First-principles data

- Na2CoGeO4 (space group Pc): r2SCAN+U effective density of valence states at 300 K 6.8e+20 per cm³, distance to the next valence band of its spin 0.00 eV, distance to the valence top of the other spin 0.61 eV
- K₄La₃PuTe₈ (space group R-3m): r2SCAN+rVV10 effective density of valence states at 300 K 4.8e+19 per cm³, distance to the next valence band of its spin 0.00 eV, distance to the valence top of the other spin 0.40 eV